First-principles data

Ge2STe in P21/m, #11, (110) facet, 6.6 Å film by DFT (PBEsol) -> ionization potential (IP) 5.1 eV
SnGe2Si9 in Cm, Pb substituting for Sn, 1 in 4 by DFT (PBEsol) (remark: doubtful: it relaxed to a cell whose proportions differ from the given one's by over 8%) -> substitution energy 0.8 eV
CoPt2Cu in R3m, #160, (11-20) facet, 6.7 Å film by r2SCAN meta-GGA -> E_surf 2.0 J/m2
3C-aluminum nitride, Na_Al center, 1 in 27 by DFT (PBEsol) -> total spin magnetic moment of the cell 2 μ_B, max. atomic spin moment ms 0.302 μ_B